{"formula": "Sr2Au intermetallic", "sg": "Fm-3m, cubic", "xc": "r²SCAN", "density [g/cc]": 5.560, "⟨d_NN⟩ [Å]": 3.305, "a-axis lattice constant [Å]": 7.633, "mean Au–neighbor distance (8 nearest neighbors) [Å]": 3.305}
{"formula": "GaAlCuCo2Ti", "sg": "Pmc2_1, orthorhombic", "case": "2 + 2 superlattice", "xc": "r²SCAN", "density [g/cc]": 7.297, "⟨d_NN⟩ [Å]": 2.473, "a-axis lattice constant [Å]": 2.918, "lattice parameter b [Å]": 8.175, "c-axis length [Å]": 12.44, "mean Al–neighbor distance (14 nearest neighbors) [Å]": 2.691}
{"formula": "lithium rhenium tungsten sulfide Li4ReWS6", "sg": "R-3, rhombohedral", "case": "1 + 1 superlattice", "xc": "r²SCAN", "density [g/cc]": 5.461, "⟨d_NN⟩ [Å]": 2.442, "a-axis lattice constant [Å]": 6.059, "c-axis length [Å]": 16.93, "mean Re–neighbor distance (6 nearest neighbors) [Å]": 2.421, "mean W–neighbor distance (6 nearest neighbors) [Å]": 2.427}
{"formula": "TiGeO4", "sg": "I4_1/amd, tetragonal", "xc": "HSE", "density [g/cc]": 4.919, "⟨d_NN⟩ [Å]": 1.769, "a-axis lattice constant [Å]": 6.311, "c-axis length [Å]": 6.256, "mean Ti–neighbor distance (8 nearest neighbors) [Å]": 2.115}